HSE06 gives a (010)-oriented surface of monoclinic TaNbO5 in Cc (terminated by 2 O over O, from the bulk band edges) an E_vac − E_CBM of 4.07 eV.